* NbRh in Pmma: HSE06 calculated band gap 0.00 eV; vs lab value: NbRh (L1_0, P4/mmm): band gap = 0 eV (a metal, no gap)
* α-Bi2SeO5 in Aem2: DD-RSH-CAM calculated band gap 4.95 eV
* WMo3Se3Te5 in P3m1, ε_biax = +1.5% in the (0001) plane: r²SCAN+rVV10 (remark: doubtful: the gap is so narrow that the bands may be crossed or inverted) calculated band gap 0.06 eV
* Cd2SnZn2Te5 in Cm, ordered, space group Cm, 53% unlike pairs: PBEsol (remark: doubtful: the cells may differ in a second way, such as a distortion that only some of them made, so their differences needn't come from the stated change) calculated band gap 0.80 eV
* CaZnCdTeO6 in R3: B3PW91 calculated band gap 3.84 eV
* AgYF4 in P4/mmm, lattice fixed to that of AgSbF4: PBEsol calculated band gap 2.53 eV
* wurtzite-stannite MgCu2SiSe4, ε_biax = +3% in the (010) plane: HSE06 calculated band gap 1.95 eV
* Sr2ZnF6 in I4/mmm: LDA calculated band gap 4.81 eV
* GdNi2P2 in I4/mmm, [100] axis strained uniaxially by +1.6%: HSE06 calculated band gap 0.00 eV
* C2N2 in Pbca, ε_biax = -2% in the (001) plane: evGW@r²SCAN calculated band gap 9.89 eV
* Pb2NaCuS2F2 in P-4m2: r2SCAN calculated band gap 1.45 eV
* Co4CuAl3 in R-3m: r2SCAN calculated band gap 0.00 eV
* Mg3Zn3S2Se4 in P3m1, at 1 GPa: PBEsol calculated band gap 1.77 eV
* SrRuAl2 in Cmcm: PBEsol calculated band gap 0.00 eV
* CoGeF4 in Pmn21: HSE06 calculated band gap 4.76 eV
* Pd3Si4 in R-3m: HSE06 calculated band gap 0.00 eV
* ThZrTiO6 in Cm: HSE06 calculated band gap 5.02 eV
* SrAg2GeS2Se2 in P1, ε_biax = -1% in the (010) plane: r2SCAN calculated band gap 0.62 eV
* SrCaZr3O8 in Cm: DD-r²SCANH calculated band gap 6.83 eV
* RuCoNi in P3m1: LDA calculated band gap 0.00 eV
* Cu2CdGeTe4 in Ama2: PBEsol+D3(BJ) calculated band gap 0.00 eV
* TaMo2Se2Te4 in P3m1: HSE12s calculated band gap 0.00 eV
* Zr3Se5Te in R3, ε_biax = -3% in the (0001) plane: HSE06+D3(BJ) (remark: doubtful) calculated band gap 0.29 eV
* MnNb2O6 in P42/mnm: evGW0@r²SCAN calculated band gap 2.20 eV